## Hf2Si4W3 in #14
r2SCAN results
⟨q_Bader⟩(Hf): 1.54 e
⟨q_Bader⟩(W): 0.07 e
⟨q_Bader⟩(Si): -0.82 e

## CaHSbZn in #156
r2SCAN results
principal EFG component Vzz at the Ca site: 1.03 ×10²¹ V/m²
ηQ(Ca): 0.00
magnitude of the Ca quadrupole coupling constant: 1.02 MHz
frequency of the uppermost Ca NQR line: 0.218 MHz
principal EFG component Vzz at the Zn site: -1.89 ×10²¹ V/m²
ηQ(Zn): 0.00